Within DFT-PBE, Cu2Br3 in No. 167 (remark: doubtful) is found to have an atomic volume of 22.7 Å3/atom.

Within DFT-PBEsol, CuCo2Ta in No. 156 is found to have a computed bandgap energy of 0.00 eV.

Y2PCl3 in No. 123 was studied in DFT (r2SCAN), where its density of electronic states g(E) within roughly 0.2 eV on either side of the Fermi level equals 0.165 states/eV per atom.

Within DFT (r2SCAN), AlGaInP3 in No. 8 is found to have an atomic volume of 22.0 Å3/atom.

In6P5As in No. 8 was studied in GFN1-xTB (tight binding), where its lowest Γ-point phonon frequency excluding acoustic modes (imaginary reported as negative) equals 34.27 cm-1.

Within DFT-PBEsol, SnCuO2 in No. 107 is found to have a unit-cell edge length a of 3.811 Å, a c of 8.461 Å, a D_calc of 5.790 g/cc and an average nearest-neighbour interatomic distance of 2.040 Å.

Al3GaN4 in No. 8 was studied in PET-OMat-S+D3(BJ) (machine-learned potential), where its atomic volume equals 10.7 Å3/atom.

PdIrFe2 in No. 123 (-0.8% biaxial strain in the (001) plane) was studied in DFT (r2SCAN) (remark: doubtful: the average over energy may be far from the value at the Fermi level itself, and can even change the other way), where its density of electronic states g(E) within roughly 0.4 eV on either side of the Fermi level equals 0.546 states/eV per atom.